Calculated properties

With PBEsol (partly with r²SCAN force constants) + T-matrix and Boltzmann transport, we obtain for Rh$_\text{Si}$ in zinc-blende silicon carbide (defects of charge +1, ignoring scattering from mobile carriers) (remark: the same calculation in r2SCAN missed its lab check on dopants that give free carriers; the defect's scattering is probably a little low; may not be converged in the phonon mesh; rough, as it's largely extrapolated to long waves; from a small supercell, whose images affect the defect strongly) a 300 K lattice thermal conductivity at a defect density of 1E21 cm-3 of 69.1 W m⁻¹ K⁻¹.